Computed values

r²SCAN run on substitutional Co on the Cu site at the coincidence-site interface of Al-terminated θ-CuAl2(001) and Ta-terminated WC-structured TaN(0001), solute coverage 1 atom per 1.08 nm², 3:15 coincidence cell, 15° rotation, TaN strained 0.1% and -3.7% (remark: not checked against measurements; an idealized interface, with no sites tried inside the TaN) finished: segregation energy from a substitutional site in bulk CuAl2 (negative if bound) (most stable site) = -0.39 eV
r2SCAN+rVV10 run on Mg substituting for Al at the coincidence interface of Al-terminated θ-CuAl2(001) with two sheets of graphene, solute at the most compressed Al position (substitutional), 1.08 nm² per solute, 3:20 matched surface cells, 15° in-plane twist, 3.5% and -0.4% strain on graphene (remark: not checked against measurements; an idealized interface, with no sites tried inside the graphene) finished: segregation energy from a substitutional site in bulk CuAl2 (negative if bound) = 0.12 eV